formula, symmetry, theory, result, lab value
TlGaCl₄, I4₁/a, r2SCAN meta-GGA, volumetric mass density 3.87 g cm⁻³; formation energy with respect to competing phases 6 meV per atom; cohesive energy Ec 3.05 eV/atom, -
BaIrB, Cmce, r2SCAN meta-GGA, volumetric mass density 8.60 g cm⁻³; formation energy with respect to competing phases 153 meV per atom; cohesive energy Ec 5.49 eV/atom; density of states at the Fermi energy 0.33 per eV per atom, -
BiSnTe, P3̄m1, r²SCAN+rVV10, volumetric mass density 7.36 g cm⁻³; formation energy with respect to competing phases 41 meV per atom; cohesive energy Ec 2.99 eV/atom; density of states at the Fermi energy 0.04 per eV per atom, -
SiP₂, Pnnm, r2SCAN meta-GGA, volumetric mass density 3.10 g cm⁻³; cohesive energy Ec 3.92 eV/atom; density of states at the Fermi energy 0.125 per eV per atom, -
Th₂SiP, R3̄m, r2SCAN meta-GGA, volumetric mass density 8.16 g cm⁻³; formation energy with respect to competing phases 5 meV per atom; cohesive energy Ec 6.21 eV/atom; density of states at the Fermi energy 0.43 per eV per atom, -
RbInBr₂, Amm2, r²SCAN+rVV10, volumetric mass density 4.31 g cm⁻³; formation energy with respect to competing phases 25 meV per atom; cohesive energy Ec 2.96 eV/atom, -
PdInGaTe3, P3m1, DFT (PBEsol), volumetric mass density 7.56 g cm⁻³; density of states at the Fermi energy 0.53 per eV per atom, -
Cu₂HgSiSe₄, I4̄2m, r2SCAN meta-GGA, volumetric mass density 6.19 g cm⁻³; formation energy with respect to competing phases -4 meV per atom; cohesive energy Ec 3.23 eV/atom, "Cu2HgSiSe4 (wurtz-stannite, Pmn21): density = 6.248 g/cm³ (300 K, X-ray)"